DFT results

* RhIn₂ (space group P4/mmm, No. 123): HSE06 density of states within about 0.2 eV of the Fermi energy 0.365 states/eV per atom, ⟨vF⟩ 9.576 10⁵ m/s
* AuAgIn₃Sn (space group Pmm2, No. 25), pressure: 4.5 GPa: WC density of states within about 0.2 eV of the Fermi energy 0.358 states/eV per atom